Calculated properties

HSE06@PBE run on GaBNP (P-6m2) finished: calculated band gap = 1.38 eV
DFT-HSE06 run on cubic calcium titanate (Pm-3m) finished: calculated band gap = 3.41 eV; vs experiment: CaTiO3 (Pnma): band gap 3.4 eV (ceramic, approximate)